First-principles data

the 180° domain wall on (010) in polar orthorhombic (Pca21) ZrO2, with the tetragonal pattern kept and the polar layers shifted by half a cell by LDA on r²SCAN+rVV10 geometries (remark: not checked against measurements) -> wall energy 285.3 mJ/m², barrier for the whole wall to move one step (with oxygen staying in its cation tetrahedron) 43.3 mJ/m²
the 180° domain wall on (110) in polar orthorhombic (Pca21) Hf0.5Zr0.5O2, with the tetragonal pattern kept and the polar layers shifted by half a cell, cations ordered in planes that alternate along c by HSE06 on r²SCAN+rVV10 geometries (remark: not checked against measurements) -> wall energy 341.2 mJ/m², barrier for the whole wall to move one step (with oxygen staying in its cation tetrahedron) 19.8 mJ/m²